Compound & Space group & Method & Remark & Highest optical phonon frequency at Γ [cm^-1] \\
\hline
ScCuIn & No. 189 & MACE-MPA-0 (machine-learned potential) & without LO-TO splitting & 195 \\
Pb4SnSe2Te3 & I4mm & MACE-MPA-0 (machine-learned potential) & without LO-TO splitting & 148 \\
TaW5Mo4 & No. 123 & DFT (PBEsol) & without LO-TO splitting & 269 \\
CaY2O2 & No. 139 & SevenNet-0 (machine-learned potential) & doubtful: it relaxed to a cell whose proportions differ from the given one's by over 8%; without LO-TO splitting & 442 \\
SrNiSiN & No. 129 & DFT (PBEsol) & without LO-TO splitting & 914 \\
BeCdSe2 & No. 122 & PET-OMat-S (machine-learned potential) & without LO-TO splitting & 479 \\
Mg4Ag5Zn & No. 123 & PET-OMat-S (machine-learned potential) & without LO-TO splitting & 232 \\
TiRu3Al2 & No. 164 & PET-OMat-S (machine-learned potential) & without LO-TO splitting & 317 \\